Calculated properties

When β-KBiP2Se6 is calculated with r2SCAN+rVV10, the single-crystal elastic constant C11 is 39.3 GPa, the single-crystal elastic constant C12 is 13.4 GPa, the single-crystal elastic constant C13 is 15.1 GPa, the single-crystal elastic constant C22 is 31.5 GPa, the single-crystal elastic constant C23 is 17.1 GPa and the single-crystal elastic constant C33 is 30.9 GPa.
We ran r²SCAN on La2ScCrSe6 in P21/c, #14 and found that its pressure derivative of the band gap is -0.4 meV/GPa, its computed band gap volume deformation potential is 0.03 eV, its computed derivative of the smallest direct gap with respect to ln V is 0.03 eV, its d ln M/d ln V is 0.39 and its B is 67.2 GPa.
When AuSnGeTe3 in P21/m, #11 is calculated with r2SCAN+rVV10, the N_5d(E<sub>F</sub>) of Au in states/(eV·Au atom) is 0.13, the N_5s(E<sub>F</sub>) of Sn in states/(eV·Sn atom) is 0.11, the N_5p(E<sub>F</sub>) of Sn in states/(eV·Sn atom) is 0.11, the N_4s(E<sub>F</sub>) of Ge in states/(eV·Ge atom) is 0.17, the N_4p(E<sub>F</sub>) of Ge in states/(eV·Ge atom) is 0.092 and the N_5s(E<sub>F</sub>) of Te in states/(eV·Te atom) is 0.010.
We ran r²SCAN on NaSbTeO<sub>6</sub> in P-31c, trigonal and found that its Sb 5s orbital occupancy per atom is 0.7, its occupied Sb 5s band centre relative to the VBM is -7.54 eV, its Sb 5p orbital occupancy per atom is 1.1, its occupied Sb 5p band centre relative to the VBM is -4.08 eV, its Te 5s orbital occupancy per atom is 0.7 and its occupied Te 5s band centre relative to the VBM is -9.18 eV.
We ran HSE on HgC<sub>3</sub>NH<sub>4</sub>Cl<sub>2</sub> in P-1, triclinic and found that its computed minimum direct energy gap is 4.06 eV, its computed band gap in the presence of spin-orbit coupling is 3.93 eV and its computed E<sub>g</sub>^dir (with SOC) is 4.03 eV.
We ran r²SCAN on PaCuSi in P6<sub>3</sub>/mmc, hexagonal and found that its imaginary dielectric function ε<sub>2</sub> (interband only) at 3 eV is 10 and its imaginary dielectric function ε<sub>2</sub> (interband only) at 5 eV is 9.9.
When LaThSe<sub>2</sub> in R-3m, rhombohedral is calculated with r2SCAN+rVV10, the formation energy is -2.0 eV/atom.
When WCo<sub>3</sub> in P-6m2, hexagonal is calculated with r²SCAN, the d ln M/d ln V is 0.90 and the B is 223 GPa.
We ran r2SCAN+rVV10 on Ba<sub>2</sub>La<sub>4</sub>Sb<sub>3</sub>O<sub>2</sub> in I4/mmm, tetragonal and found that its plasma frequency is 2.38 eV, its RMS Fermi velocity is 4.44 ×10⁵ m/s, its ρ<sub>0λ</sub> product is 43.2 ×10⁻¹⁶ Ω m², its minimum plasma energy ħω_p is 0.29 eV, its plasma frequency along the direction where it is highest is 2.91 eV and its figure of merit ρλ along the optimal transport axis is 29.0 ×10⁻¹⁶ Ω m².
We ran r²SCAN on Na2CoAuH6 in P-3m1 and found that its energy offset between the first and second valence bands is 0.00 eV.
When ErNiSi2 in Cmcm is calculated with r²SCAN (remark: metallic, and in good metals electrons carry most of the heat), the K/μ is 1.89, the longitudinal wave velocity is 5.59 km/s, the shear-wave speed c<sub>s</sub> is 3.12 km/s, the average speed of sound is 3.47 km/s, the Debye temperature is 412 K and the minimum lattice thermal conductivity κ<sub>min</sub> is 1.0 W/m·K.
We ran r²SCAN on Mg<sub>2</sub>PtAg in Fm-3m, cubic and found that its L* (CIELAB colour) is 85, its a* coordinate in CIELAB color space is 13, its b* value is -1 and its CIELAB chroma C* is 13.
We ran r2SCAN+rVV10 on Rb2LiLaCl6 in Fm-3m and found that its energy offset between the first and second valence bands is 0.00 eV.
When AgRhF4 in C2/c is calculated with r²SCAN, the energy offset between the first and second valence bands is 0.15 eV.
When ScPt<sub>5</sub> in Cmmm, orthorhombic is calculated with r²SCAN, the mean Bader charge on scandium atoms is 1.72 e and the mean Bader charge on platinum atoms is -0.34 e.
When ScBC in P6<sub>3</sub>/mmc, hexagonal is calculated with r²SCAN, the formation energy is -0.7 eV/atom.
When Ba6Sr2RhPd in Fm-3m is calculated with r²SCAN, the bulk elastic modulus is 15 GPa.
When Rh<sub>5</sub>ZnGa<sub>4</sub> in P4/mmm, tetragonal is calculated with r²SCAN, the unscreened Drude plasma energy is 4.69 eV, the lowest unscreened intraband plasma energy over electric-field directions is 4.45 eV, the lowest plasmon frequency is 19.39 eV, the α<sub>s</sub> (opaque sample) is 47 %, the light transmittance τ<sub>v</sub> of a 10 nm layer is 26 % and the energy width ΔE of the hyperbolic window is 0.00 eV.
When Lu<sub>3</sub>Mg<sub>2</sub>VS<sub>8</sub> in R-3m, rhombohedral is calculated with r2SCAN shifted to the HSE06 gap, the n<sub>⊥c</sub> (λ = 589 nm) is 2.40 and the refractive index for 589 nm light polarised parallel to the c-axis is 2.48.
When ScSeS in C2/m is calculated with r²SCAN, the V<sub>zz</sub>(S) is 1.36 ×10²¹ V/m², the asymmetry parameter η of the S EFG tensor is 0.60, the modulus of the sulfur nuclear quadrupole coupling e²Qq/h is 2.29 MHz and the maximum sulfur nuclear quadrupole resonance (NQR) frequency is 1.21 MHz.
When K<sub>6</sub>Si<sub>2</sub>O<sub>7</sub> in P2<sub>1</sub>/c, monoclinic is calculated with r²SCAN, the DOS effective mass m<sub>d</sub>* of the conduction band is 0.49 m0, the effective density of states in the conduction band at room temperature is 8.6e+18 per cm³, the spacing of the two lowest CBs is 1.54 eV, the hole effective mass is 12 m0, the valence-band density-of-states effective mass is 13 m0 and the effective valence band density of states (300 K) is 1.1e+21 per cm³.
When Ta2MoIr in Fm-3m is calculated with r²SCAN, the unscreened Drude plasma energy is 4.83 eV, the lowest plasmon frequency is 16.22 eV, the α<sub>s</sub> (opaque sample) is 42 %, the light transmittance τ<sub>v</sub> of a 10 nm layer is 10 % and the average imaginary part of the interband relative permittivity (800–2500 nm) is 20.
We ran r2SCAN+U on AgNiIrF<sub>6</sub> in P-31c, trigonal and found that its mean Bader charge on silver atoms is 0.86 e, its mean Bader charge on nickel atoms is 1.49 e, its mean Bader charge on iridium atoms is 1.71 e and its mean Bader charge on fluorine atoms is -0.68 e.
When NaTlBr4 in Cmcm is calculated with r2SCAN+rVV10, the m*<sub>h</sub>,a is 0.69 m0, the b-axis hole effective mass is 3.4 m0 and the m<sub>h</sub>* (∥ c) is 20 m0.